DFT results

Task: estimate the r²SCAN+rVV10 result for the reaction [C6H5N]H* + Y(MeCp)3 → [C6H5N]Y(MeCp)2* + MeCpH (Y(MeCp)3 = tris(methylcyclopentadienyl)yttrium) at a full inhibitor layer of aniline (bound by aniline + OH* → C6H6N* + H2O; 4.2 per nm²), less one molecule per cell, on amorphous HfO2 with 6.7 OH per nm² (1.19 nm² cell) (remark: not checked against measurements; one patch of a glass that a learned potential made).
Answer: reaction energy to the adsorbed products, relative to the separated reactants 0.43 eV

Q: What does optB88-vdW//r²SCAN+rVV10 give for the reaction Mo(cht)(CO)3 → C10H7MoO3* + H* (by C-H scission; Mo(cht)(CO)3 = tricarbonyl(cycloheptatriene)molybdenum) at a full inhibitor layer of butanal (bound by butanal → C4H7O* + ½ H2; 4.0 per nm²), less one molecule per cell, on clean W(110) surface (A = 1.48 nm² per cell) (remark: not checked against measurements; no path to this product was searched; the inhibitors move aside, over an unknown barrier)?
A: The reaction energy to the adsorbed products, relative to the separated reactants is -0.91 eV.

Q: What does transition-state theory on r²SCAN+rVV10 give for the reaction [C4H9S]* + Y(MeCp)3 → MeCp* + [C4H9S]Y(MeCp)2 (Y(MeCp)3 = tris(methylcyclopentadienyl)yttrium) at a full inhibitor layer of butanethiol (bound by BuSH → C4H9S* + ½ H2; 5.6 per nm²), less one molecule per cell, on TiN (100), bare (surface cell area 1.78 nm², p = 10 Pa) (remark: not checked against measurements; from a constrained structure, not a true saddle; the reference layer relaxed to a lower form; with estimated vibrations)?
A: The decadic logarithm of the reaction probability per incident molecule at 250 °C is -42.3.

Q: What does r²SCAN+rVV10 give for the reaction Hf(NMe2)4 → C8H23HfN4* + H* (by C-H scission; Hf(NMe2)4 = tetrakis(dimethylamido)hafnium) at a full inhibitor layer of (dimethylamino)trimethylsilane (bound by SiMe3(NMe2) → SiC5H14N* + ½ H2; 2.2 per nm²) on bare Ru(10-10) (0.92 nm² cell) (remark: not checked against measurements; its electronic state is in doubt; r2SCAN+rVV10's magnetism here may be an artefact)?
A: The ΔE$_{TS}$ (vs. separated reactants) is -0.32 eV and the ΔE$_{TS}$ = E$_{TS}$(with inhibitor) − E$_{TS}$(without inhibitor), best site on each surface is 4.03 eV.